Relaxed structures from a DFT study of these cases:
- a Ge dangling bond (backed by two Ge and one O) with Al in place of the Ge near the interface of GeO2 on Ge(001)
- a Ge dangling bond (backed by two Ge and one O) near the interface of GeO2 on Ge(001)

They can include metastable forms and reference structures, such as a clean host or a free molecule. Learned potentials proposed many of the starting structures, and made any amorphous part.

A periodic cell (AlGe123H5O63), relaxed in r2SCAN:
192
Lattice="11.3532 0 0 0 11.3532 0 0.4811 -0.3806 28.5721" pbc="T T T"
O 4.996 4.89 0.108
H 4.384 9.308 0.071
O 5.789 0.551 0.597
O 3.178 2.851 0.816
O 8.582 8.252 0.769
H 11.145 5.423 0.972
Ge 7.203 1.374 1.331
Ge 2.032 7.469 1.284
Ge 9.76 9.513 1.268
Ge 1.992 1.678 1.459
Ge 4.287 4.063 1.512
Ge 3.88 9.198 1.495
Ge 10.194 4.375 1.553
Ge 7.461 7.147 1.663
Ge 0.199 8.445 2.642
Ge 3.076 11.208 2.724
Ge 8.619 11.211 2.656
Ge 0.203 2.775 2.781
Ge 5.924 2.821 2.836
Ge 2.95 5.662 2.754
Ge 5.748 8.383 2.875
Ge 8.759 5.633 3.034
Ge 10.091 1.282 4.107
Ge 4.513 1.284 4.178
Ge 1.573 4.226 4.217
Ge 1.541 9.903 4.159
Ge 7.211 9.881 4.191
Ge 7.284 4.192 4.326
Ge 4.412 6.928 4.29
Ge 10.237 7.086 4.271
Ge 8.732 2.714 5.623
Ge 3.046 2.75 5.556
Ge 2.981 8.444 5.599
Ge 8.702 8.483 5.593
Ge 0.137 11.276 5.613
Ge 5.882 -0.07 5.681
Ge 0.221 5.621 5.701
Ge 5.837 5.566 5.729
Ge 1.598 1.357 6.993
Ge 7.298 7.047 7.035
Ge 4.426 9.843 7.038
Ge 7.315 1.332 7.089
Ge 4.427 4.119 7.093
Ge 10.131 4.168 7.055
Ge 1.633 7.028 7.104
Ge 10.096 9.866 7.074
Ge 3.008 -0.068 8.425
Ge 8.694 5.602 8.444
Ge 8.713 -0.075 8.526
Ge 5.877 2.732 8.502
Ge 0.218 2.761 8.467
Ge 3.044 5.58 8.509
Ge 0.174 8.433 8.486
Ge 5.871 8.442 8.468
Ge 4.431 1.307 9.893
Ge 10.167 1.35 9.911
Ge 1.627 4.154 9.938
Ge 7.298 4.19 9.885
Ge 4.491 6.996 9.907
Ge 10.107 6.991 9.898
Ge 7.276 9.849 9.927
Ge 1.619 9.868 9.868
Ge 0.229 -0.088 11.32
Ge 5.823 -0.095 11.336
Ge 8.754 2.81 11.292
Ge 5.89 5.567 11.345
Ge 11.529 5.57 11.319
Ge 3.056 8.45 11.269
Ge 8.697 8.413 11.332
Ge 3.061 2.721 11.366
Ge 7.262 1.419 12.636
Ge 1.587 7.072 12.648
Ge 10.158 9.843 12.713
Ge 1.647 1.286 12.8
Ge 4.473 4.158 12.806
Ge 10.133 4.181 12.806
Ge 7.303 6.965 12.772
Ge 4.419 9.828 12.79
Ge 8.658 -0.039 13.963
Ge 2.977 5.658 14.072
Ge 0.245 2.728 14.188
Ge 5.98 2.765 14.244
Ge 8.845 5.722 14.244
Ge 5.846 8.375 14.163
Ge 11.536 8.373 14.16
Ge 3.022 -0.158 14.305
Ge 7.413 9.785 15.391
Ge 10.121 1.2 15.47
Ge 4.664 1.132 15.635
Ge 1.655 4.256 15.563
Ge 4.35 6.973 15.592
Ge 7.482 4.228 15.657
Ge 1.57 9.713 15.749
Ge 10.53 6.774 15.768
Ge 9.303 8.769 16.547
Ge 3.498 3.024 16.596
Ge 10.937 10.704 16.843
Ge 9.084 2.822 16.949
Ge 5.704 5.415 16.884
Ge 6.049 10.977 16.977
Ge 2.899 8.177 17.247
O 4.595 4.124 17.474
O 10.48 3.645 17.647
Al 0.78 3.881 17.863
H 6.837 0.458 17.987
O 2.289 2.77 18.126
O 8.47 8.545 18.138
O 6.145 6.493 18.233
O 2.041 6.967 18.405
Ge 4.564 9.632 18.393
O 10.957 0.075 18.533
O 8.348 2.171 18.454
O 3.801 11.057 19.194
O 1.048 9.258 19.318
O 10.611 6.98 19.424
O 6.599 3.993 19.599
Ge 0.924 7.549 19.641
Ge 9.21 8.065 19.629
O 5.479 8.825 19.709
O 0.943 3.947 19.773
Ge 6.254 7.264 19.789
Ge 2.57 3.038 19.87
Ge 8.091 3.1 19.888
Ge 11.205 10.397 19.92
O 3.707 4.263 20.243
O 9.397 4.228 20.277
O 7.879 7.32 20.468
O 9.803 9.487 20.47
Ge 5.374 4.512 20.747
Ge 3.84 0.276 20.827
O 2.654 1.615 20.835
Ge 10.921 3.863 21.01
O 5.453 6.227 20.982
O 5.411 0.93 21.216
O 7.9 2.072 21.279
O 1.281 7.254 21.342
O 0.591 11.062 21.328
O 11.023 2.235 21.522
O 3.455 10.316 21.887
Ge 6.386 2.035 22.154
O 5.682 3.643 22.226
O 11.32 4.915 22.294
Ge 11.414 0.856 22.52
O 5.66 8.474 22.565
Ge 0.471 6.532 22.727
Ge 4.39 9.559 23.153
O 9.962 0.341 23.292
O 10.379 7.336 23.359
O 3.323 2.897 23.589
O 1.367 0.962 23.655
O 7.644 6.412 23.664
O 6.782 1.639 23.781
Ge 6.082 7.224 23.753
H 3.879 3.584 23.975
O 4.638 6.2 23.953
O 1.684 6.29 23.958
O 3.182 8.68 24.056
O 4.996 10.874 24.127
Ge 9.201 6.691 24.528
Ge 2.061 2.252 24.604
Ge 3.171 7.008 24.563
O 7.919 10.465 24.556
Ge 6.521 0.157 24.658
O 0.804 3.445 24.803
Ge 9.514 -0.181 24.908
O 9.973 5.231 25.108
O 6.033 8.283 25.159
O 10.537 9.847 25.412
H 9.464 0.959 25.9
O 8.761 7.709 25.899
O 2.77 1.567 26.043
Ge 11.199 4.314 25.972
O 6.407 0.699 26.313
O 3.103 6.813 26.297
Ge 7.127 8.043 26.491
O 1.693 10.224 26.465
O 10.376 3.028 26.835
O 11.788 7.755 26.834
Ge 11.503 9.476 26.813
Ge 2.65 0.176 27.091
O 0.908 5.123 27.107
O 6.467 6.611 27.223
Ge 1.722 6.677 27.405
O 4.196 10.78 27.438
O 6.948 9.481 27.47
Ge 5.937 10.94 27.568
O 8.12 4.36 27.683
Ge 9.349 3.233 28.257
O 10.737 9.935 28.323
Ge 6.959 5.446 28.446
O 1.79 0.657 28.532
O 8.588 1.657 28.524

A periodic cell (AlGe123H5O63, charge +1, net moment 1 μB), relaxed in r2SCAN:
192
Lattice="11.3532 0 0 0 11.3532 0 0.4811 -0.3806 28.5721" pbc="T T T"
O 4.991 4.881 0.124
H 4.384 9.283 0.067
O 5.806 0.519 0.605
O 3.172 2.844 0.828
O 8.585 8.243 0.79
H 11.14 5.427 0.981
Ge 7.209 1.351 1.333
Ge 2.043 7.435 1.282
Ge 9.772 9.488 1.301
Ge 1.989 1.663 1.455
Ge 4.287 4.048 1.519
Ge 10.189 4.369 1.541
Ge 3.88 9.179 1.489
Ge 7.461 7.128 1.661
Ge 0.212 8.416 2.652
Ge 3.077 11.194 2.718
Ge 8.626 11.201 2.669
Ge 0.2 2.775 2.772
Ge 5.928 2.804 2.834
Ge 2.956 5.653 2.768
Ge 5.75 8.376 2.87
Ge 8.759 5.621 3.034
Ge 10.09 1.287 4.102
Ge 4.507 1.28 4.168
Ge 1.565 4.224 4.215
Ge 1.539 9.899 4.151
Ge 7.204 9.88 4.186
Ge 7.276 4.189 4.317
Ge 4.414 6.93 4.289
Ge 10.233 7.077 4.268
Ge 0.138 -0.071 5.604
Ge 8.728 2.721 5.619
Ge 3.043 2.753 5.552
Ge 2.979 8.45 5.596
Ge 8.699 8.486 5.588
Ge 5.874 -0.066 5.679
Ge 0.215 5.626 5.705
Ge 5.836 5.57 5.724
Ge 1.594 1.363 6.983
Ge 10.117 4.181 7.047
Ge 7.293 7.055 7.021
Ge 4.417 9.855 7.03
Ge 7.303 1.347 7.076
Ge 4.418 4.134 7.081
Ge 1.623 7.047 7.095
Ge 10.088 9.882 7.057
Ge 3.003 -0.053 8.428
Ge 8.687 5.627 8.446
Ge 8.703 -0.058 8.513
Ge 0.207 2.775 8.451
Ge 5.871 2.756 8.497
Ge 3.029 5.598 8.499
Ge 0.17 8.466 8.483
Ge 5.867 8.455 8.453
Ge 4.423 1.336 9.876
Ge 10.145 1.379 9.888
Ge 1.601 4.176 9.912
Ge 7.277 4.229 9.879
Ge 4.467 7.032 9.88
Ge 10.1 7.031 9.884
Ge 1.598 9.907 9.877
Ge 7.262 9.872 9.903
Ge 5.818 -0.07 11.319
Ge 0.21 -0.021 11.329
Ge 3.034 2.75 11.342
Ge 8.739 2.843 11.278
Ge 5.845 5.61 11.332
Ge 11.514 5.605 11.306
Ge 3.044 8.481 11.268
Ge 8.7 8.465 11.328
Ge 7.266 1.432 12.603
Ge 1.622 7.046 12.634
Ge 7.261 7.039 12.719
Ge 10.146 9.91 12.719
Ge 1.624 1.357 12.808
Ge 4.423 4.189 12.769
Ge 10.142 4.199 12.787
Ge 4.397 9.882 12.77
Ge 8.687 0.075 14.019
Ge 2.918 5.61 14.134
Ge 0.27 8.459 14.092
Ge 5.839 8.455 14.15
Ge 5.896 2.756 14.152
Ge 8.699 5.665 14.153
Ge 2.991 -0.095 14.297
Ge 0.288 2.848 14.258
Ge 7.26 10.004 15.388
Ge 10.159 1.359 15.533
Ge 4.346 7.022 15.506
Ge 10.187 7.089 15.477
Ge 4.497 1.331 15.615
Ge 7.322 4.194 15.559
Ge 1.509 4.418 15.782
Ge 1.582 9.758 15.764
Ge 9.166 9.031 16.488
Ge 5.653 5.451 16.808
Ge 10.935 10.782 16.839
Ge 9.004 3.018 16.91
Ge 3.321 3.123 16.859
Ge 5.888 -0.168 16.986
Ge 2.991 8.216 17.199
Al 11.065 5.661 17.294
O 4.543 4.255 17.511
O 10.029 4.328 17.474
H 6.755 0.645 17.951
O 6.327 6.491 18.076
O 8.551 8.589 18.117
O 2.104 6.873 18.22
O 2.718 2.321 18.325
O 8.505 2.211 18.414
Ge 4.635 9.635 18.446
O 10.902 -0.125 18.596
O 10.81 6.783 18.877
O 1.231 9.116 19.27
O 3.794 10.93 19.319
Ge 9.332 7.844 19.454
O 6.71 3.97 19.574
Ge 1.076 7.405 19.55
O 5.657 8.755 19.63
Ge 6.36 7.152 19.684
Ge 2.594 2.938 19.944
Ge 8.199 3.074 19.895
Ge 11.348 10.191 19.918
O 1.052 3.784 20.049
O 9.551 4.109 20.317
O 3.773 4.17 20.288
O 8.037 7.063 20.287
O 10.144 9.004 20.465
Ge 5.436 4.425 20.71
Ge 3.847 0.225 20.932
O 5.526 6.165 20.872
O 2.704 1.558 21.017
Ge 11.033 3.68 21.139
O 7.936 1.945 21.191
O 1.175 7.037 21.236
O 5.463 0.801 21.272
O 0.702 10.986 21.256
O 10.852 2.113 21.816
O 3.478 10.238 21.969
Ge 6.459 1.95 22.127
O 5.795 3.576 22.196
O 11.19 4.824 22.423
Ge 11.457 0.661 22.536
O 5.691 8.408 22.577
Ge 0.456 6.405 22.743
O 10.077 -0.15 23.184
Ge 4.444 9.498 23.213
O 10.438 7.299 23.414
O 3.343 2.785 23.594
O 1.345 0.823 23.74
O 6.902 1.557 23.748
O 7.694 6.371 23.663
Ge 6.124 7.163 23.765
O 1.758 6.219 23.883
H 3.866 3.498 23.981
O 4.688 6.126 23.955
O 3.241 8.614 24.12
O 5.048 10.82 24.179
Ge 2.07 2.158 24.605
Ge 9.237 6.64 24.554
Ge 3.217 6.928 24.561
O 7.942 10.378 24.619
Ge 6.578 0.118 24.672
O 0.845 3.382 24.817
Ge 9.577 -0.324 24.852
O 10.002 5.188 25.162
O 6.052 8.226 25.166
O 10.524 9.724 25.513
H 9.62 0.951 25.67
O 8.772 7.634 25.934
Ge 11.229 4.242 25.98
O 2.783 1.509 26.06
O 6.449 0.685 26.322
O 3.113 6.704 26.291
Ge 7.143 8.012 26.5
O 1.727 10.145 26.506
O 10.384 2.966 26.841
O 0.454 7.683 26.917
Ge 11.539 9.406 26.875
Ge 2.669 0.122 27.103
O 0.931 5.04 27.137
O 6.457 6.598 27.251
Ge 1.749 6.59 27.414
O 6.956 9.449 27.483
O 4.224 10.755 27.462
Ge 5.965 10.919 27.564
O 8.11 4.321 27.686
Ge 9.351 3.203 28.247
Ge 6.963 5.421 28.446
O 10.797 9.907 28.385
O 1.802 0.618 28.54
O 8.606 1.626 28.538

A periodic cell (AlGe123H5O63, charge +2), relaxed in r2SCAN:
192
Lattice="11.3532 0 0 0 11.3532 0 0.4811 -0.3806 28.5721" pbc="T T T"
O 4.991 4.865 0.13
H 4.35 9.314 0.061
O 5.757 0.559 0.59
O 3.151 2.871 0.834
O 8.573 8.278 0.8
H 11.111 5.454 0.964
Ge 7.164 1.374 1.323
Ge 2.02 7.462 1.286
Ge 9.756 9.52 1.319
Ge 1.967 1.685 1.441
Ge 4.268 4.067 1.527
Ge 10.162 4.401 1.536
Ge 3.857 9.207 1.484
Ge 7.448 7.156 1.655
Ge 0.199 8.447 2.663
Ge 3.064 11.225 2.709
Ge 8.601 11.24 2.665
Ge 0.183 2.809 2.758
Ge 5.91 2.83 2.843
Ge 2.943 5.689 2.767
Ge 5.737 8.412 2.859
Ge 8.75 5.659 3.035
Ge 10.075 1.327 4.088
Ge 1.529 9.937 4.145
Ge 4.49 1.31 4.165
Ge 1.554 4.256 4.198
Ge 7.19 9.915 4.176
Ge 7.267 4.226 4.31
Ge 4.407 6.967 4.279
Ge 10.224 7.11 4.27
Ge 3.035 2.795 5.543
Ge 0.132 -0.026 5.591
Ge 8.726 2.764 5.61
Ge 2.977 8.495 5.584
Ge 8.692 8.529 5.58
Ge 5.868 -0.028 5.671
Ge 5.833 5.617 5.715
Ge 0.219 5.662 5.698
Ge 1.588 1.408 6.967
Ge 10.123 4.221 7.035
Ge 7.293 7.1 7.01
Ge 4.416 9.895 7.017
Ge 10.086 9.927 7.04
Ge 7.303 1.389 7.057
Ge 4.415 4.18 7.063
Ge 1.629 7.087 7.079
Ge 3.006 -0.001 8.408
Ge 0.212 2.818 8.445
Ge 8.699 5.678 8.426
Ge 5.871 8.508 8.444
Ge 8.711 -0.006 8.498
Ge 5.879 2.811 8.473
Ge 3.045 5.653 8.489
Ge 0.175 8.514 8.46
Ge 4.438 1.387 9.844
Ge 7.294 4.275 9.849
Ge 1.607 9.954 9.841
Ge 10.149 1.425 9.881
Ge 1.612 4.232 9.887
Ge 4.487 7.085 9.875
Ge 10.112 7.08 9.864
Ge 7.273 9.928 9.884
Ge 3.051 8.547 11.241
Ge 0.221 0.013 11.307
Ge 5.846 0.007 11.3
Ge 3.068 2.82 11.308
Ge 8.742 2.899 11.266
Ge 5.898 5.676 11.315
Ge 11.525 5.653 11.29
Ge 8.719 8.528 11.304
Ge 7.281 1.498 12.615
Ge 1.634 7.107 12.593
Ge 1.65 1.416 12.734
Ge 4.493 4.235 12.725
Ge 7.325 7.091 12.719
Ge 4.422 9.951 12.723
Ge 10.152 9.954 12.71
Ge 10.143 4.255 12.771
Ge 8.722 0.147 14.02
Ge 2.972 5.672 14.047
Ge 0.257 8.476 14.079
Ge 5.889 8.546 14.094
Ge 3.054 0.027 14.227
Ge 0.296 2.874 14.192
Ge 5.944 2.855 14.184
Ge 8.759 5.735 14.201
Ge 4.392 7.083 15.436
Ge 7.298 10.057 15.368
Ge 10.186 1.433 15.542
Ge 4.517 1.431 15.617
Ge 7.366 4.298 15.623
Ge 1.534 4.465 15.603
Ge 10.288 7.08 15.584
Ge 1.562 9.905 15.608
Ge 9.192 9.072 16.538
Ge 10.981 10.845 16.826
Ge 9.086 3.115 16.942
Ge 3.284 3.244 16.882
Ge 5.665 5.564 16.857
Ge 3.107 8.536 16.902
Ge 5.952 -0.059 16.973
O 10.24 4.325 17.472
O 4.513 4.375 17.503
Al 11.088 5.791 17.644
H 6.82 0.758 17.935
O 6.269 6.616 18.148
O 8.423 8.805 18.135
O 2.624 2.441 18.31
O 8.533 2.297 18.417
O 1.307 6.187 18.402
Ge 4.588 9.786 18.425
O 11.171 -0.108 18.562
O 10.378 6.893 19.107
O 1.159 8.866 19.267
O 3.683 11.037 19.27
O 6.709 4.048 19.579
Ge 9.111 8.116 19.564
Ge 0.765 7.212 19.7
O 5.405 8.834 19.676
Ge 6.186 7.271 19.769
Ge 8.177 3.117 19.917
Ge 11.452 10.152 19.892
Ge 2.539 2.983 19.967
O 1.004 3.786 20.187
O 3.752 4.192 20.245
O 9.537 4.113 20.388
O 7.81 7.411 20.441
O 10.028 9.281 20.471
Ge 5.4 4.454 20.704
Ge 3.793 0.256 20.925
O 5.415 6.191 20.902
O 2.678 1.604 21.03
O 5.42 0.823 21.221
O 7.879 1.945 21.16
O 0.829 10.969 21.209
Ge 10.981 3.624 21.254
O 0.977 7.056 21.398
O 10.786 2.019 21.841
O 3.473 10.225 21.913
Ge 6.407 1.959 22.106
O 5.76 3.591 22.178
Ge 11.509 0.585 22.509
O 11.112 4.743 22.564
O 5.646 8.376 22.587
Ge 11.689 6.344 22.886
Ge 4.402 9.49 23.189
O 10.194 11.02 23.151
O 10.319 7.262 23.503
O 3.314 2.849 23.597
O 1.389 0.822 23.707
O 6.849 1.564 23.724
O 7.599 6.315 23.746
Ge 6.052 7.148 23.805
H 3.828 3.559 24.001
O 4.605 6.128 23.998
O 1.661 6.21 24.008
O 3.173 8.621 24.079
O 5.016 10.819 24.14
O 7.923 10.39 24.54
Ge 6.55 0.112 24.637
Ge 2.061 2.169 24.597
Ge 9.137 6.593 24.642
Ge 3.144 6.954 24.594
O 0.798 3.346 24.841
Ge 9.571 11.003 24.787
O 9.952 5.162 25.231
O 5.993 8.245 25.183
H 9.628 0.981 25.511
O 10.405 9.706 25.598
O 2.786 1.52 26.046
Ge 11.214 4.229 26.01
O 8.688 7.595 26.013
O 6.428 0.674 26.29
O 3.079 6.802 26.334
Ge 7.061 8.02 26.534
O 1.66 10.187 26.474
O 10.384 2.957 26.888
Ge 11.495 9.433 26.905
O 11.754 7.709 26.986
Ge 2.637 0.135 27.084
O 0.932 5.052 27.136
O 6.353 6.624 27.299
Ge 1.71 6.616 27.435
O 4.186 10.755 27.443
O 6.911 9.468 27.5
Ge 5.925 10.94 27.549
O 8.1 4.368 27.673
Ge 9.314 3.228 28.253
Ge 6.936 5.439 28.449
O 10.808 9.96 28.433
O 1.786 0.638 28.529
O 8.552 1.661 28.535

A periodic cell (AlGe123H5O63, charge +2), relaxed in r2SCAN:
192
Lattice="11.3532 0 0 0 11.3532 0 0.4811 -0.3806 28.5721" pbc="T T T"
O 4.995 4.893 0.099
H 4.407 9.283 0.059
O 5.793 0.524 0.597
O 3.18 2.846 0.808
O 8.584 8.242 0.763
H 11.151 5.412 0.961
Ge 9.762 9.506 1.242
Ge 7.198 1.359 1.319
Ge 2.028 7.46 1.262
Ge 1.996 1.667 1.436
Ge 4.288 4.06 1.495
Ge 10.196 4.367 1.539
Ge 3.886 9.184 1.476
Ge 7.462 7.133 1.646
Ge 0.204 8.44 2.628
Ge 8.626 11.204 2.645
Ge 2.948 5.661 2.744
Ge 3.085 11.197 2.707
Ge 0.207 2.769 2.767
Ge 5.926 2.813 2.823
Ge 5.753 8.374 2.865
Ge 8.765 5.625 3.024
Ge 10.098 1.275 4.093
Ge 1.547 9.898 4.141
Ge 4.517 1.279 4.157
Ge 1.575 4.221 4.205
Ge 7.218 9.873 4.175
Ge 7.287 4.184 4.308
Ge 4.417 6.92 4.277
Ge 10.244 7.08 4.251
Ge 3.054 2.744 5.547
Ge 8.737 2.708 5.614
Ge 2.985 8.439 5.591
Ge 8.71 8.475 5.583
Ge 0.149 11.271 5.603
Ge 5.887 -0.075 5.67
Ge 0.226 5.622 5.698
Ge 5.842 5.558 5.718
Ge 1.61 1.35 6.981
Ge 10.131 4.165 7.043
Ge 7.309 7.034 7.016
Ge 4.432 9.842 7.023
Ge 7.316 1.329 7.076
Ge 4.433 4.116 7.08
Ge 1.64 7.03 7.099
Ge 10.106 9.86 7.056
Ge 3.02 -0.071 8.432
Ge 8.723 -0.083 8.515
Ge 5.882 2.732 8.504
Ge 0.225 2.756 8.454
Ge 3.05 5.574 8.509
Ge 8.696 5.6 8.453
Ge 0.185 8.444 8.496
Ge 5.885 8.435 8.45
Ge 4.436 1.312 9.892
Ge 10.171 1.346 9.887
Ge 1.619 4.151 9.923
Ge 7.292 4.19 9.894
Ge 4.501 7.006 9.883
Ge 10.116 6.997 9.892
Ge 7.279 9.847 9.905
Ge 1.623 9.885 9.885
Ge 5.838 -0.102 11.336
Ge 8.76 2.788 11.285
Ge 11.53 5.57 11.329
Ge 3.077 8.45 11.268
Ge 8.72 8.432 11.342
Ge 0.237 -0.05 11.351
Ge 3.045 2.722 11.371
Ge 5.877 5.582 11.359
Ge 7.303 1.373 12.626
Ge 1.632 7.043 12.63
Ge 10.165 9.875 12.728
Ge 10.152 4.14 12.797
Ge 4.436 4.164 12.795
Ge 7.304 7.004 12.752
Ge 4.427 9.839 12.781
Ge 1.645 1.324 12.852
Ge 8.711 -0.004 14.066
Ge 0.281 8.407 14.132
Ge 5.95 2.735 14.156
Ge 2.913 5.611 14.155
Ge 8.775 5.619 14.202
Ge 5.864 8.404 14.176
Ge 3.015 -0.155 14.323
Ge 0.265 2.789 14.314
Ge 7.347 9.864 15.433
Ge 4.356 6.989 15.533
Ge 4.593 1.249 15.571
Ge 10.16 1.27 15.609
Ge 7.371 4.16 15.589
Ge 10.38 6.888 15.554
Ge 1.488 4.405 15.801
Ge 1.607 9.707 15.816
Ge 9.295 8.836 16.539
Ge 3.384 3.089 16.744
Ge 5.677 5.418 16.805
Ge 10.954 10.695 16.921
Ge 5.979 -0.227 16.993
Ge 8.999 2.941 16.974
Ge 3.033 8.18 17.256
O 4.547 4.214 17.495
O 10.089 4.219 17.506
H 6.83 0.61 17.951
O 6.299 6.518 18.049
Al 11.479 4.989 18.092
O 2.628 2.326 18.179
O 8.659 8.374 18.152
O 2.213 6.858 18.373
O 8.439 2.223 18.511
Ge 4.667 9.651 18.456
O 10.825 -0.195 18.681
O 10.941 6.559 19.106
O 1.197 9.122 19.323
O 3.818 10.988 19.271
Ge 9.379 7.635 19.525
O 0.852 3.982 19.613
O 6.567 4 19.562
O 5.747 8.808 19.619
Ge 6.353 7.167 19.66
Ge 1.16 7.422 19.665
Ge 2.49 2.986 19.759
Ge 8.062 3.142 19.936
Ge 11.261 10.123 20.008
O 3.59 4.237 20.234
O 9.424 4.223 20.327
O 8.003 6.935 20.314
O 10.148 8.833 20.524
Ge 5.273 4.5 20.668
O 2.54 1.613 20.848
O 5.368 6.235 20.778
Ge 3.776 0.322 20.87
Ge 10.958 3.764 21
O 5.339 1.023 21.21
O 7.845 2.117 21.317
O 11.096 2.1 21.359
O 1.322 7.109 21.356
O 0.489 10.838 21.449
O 3.45 10.324 21.908
Ge 6.312 2.104 22.178
O 5.644 3.729 22.187
O 11.431 4.771 22.297
Ge 11.436 0.812 22.511
O 5.652 8.449 22.555
Ge 0.505 6.403 22.769
Ge 4.394 9.548 23.158
O 10.404 7.226 23.323
O 9.973 0.489 23.356
O 1.437 0.941 23.579
O 3.365 2.889 23.609
O 7.659 6.408 23.645
O 6.692 1.702 23.804
Ge 6.1 7.225 23.764
H 3.888 3.592 24.012
O 1.725 6.223 23.988
O 4.669 6.186 23.968
O 3.183 8.651 24.044
O 5 10.86 24.132
Ge 9.213 6.644 24.523
O 7.924 10.521 24.51
Ge 2.087 2.216 24.584
Ge 3.202 6.989 24.578
Ge 6.509 0.187 24.652
O 0.801 3.377 24.799
Ge 9.51 -0.145 24.933
O 9.988 5.182 25.098
O 6.067 8.295 25.155
O 10.544 9.865 25.379
O 8.791 7.689 25.88
H 9.442 0.938 25.981
O 2.779 1.516 26.023
Ge 11.215 4.267 25.968
O 6.413 0.695 26.319
O 3.117 6.814 26.312
Ge 7.161 8.039 26.484
O 1.708 10.172 26.466
O 10.389 2.996 26.846
O 11.771 7.728 26.805
Ge 11.498 9.454 26.781
Ge 2.662 0.133 27.077
O 0.926 5.095 27.09
O 6.489 6.604 27.203
Ge 1.711 6.662 27.382
O 4.209 10.744 27.439
O 6.983 9.474 27.468
Ge 5.95 10.919 27.558
O 8.124 4.343 27.674
Ge 9.348 3.215 28.25
O 10.731 9.914 28.295
Ge 6.965 5.436 28.424
O 1.804 0.627 28.52
O 8.59 1.641 28.522
